## CH$_{3}$CN(ads) on Cu(111)
rev-vdW-DF2 results
shortest interfacial N–Cu bond, adsorbate N to surface Cu: 1.98 Å
carbon–hydrogen bond length in the adsorbate: 1.10 Å
carbon–carbon bond length in the adsorbate: 1.45 Å
carbon–nitrogen bond length in the adsorbate: 1.16 Å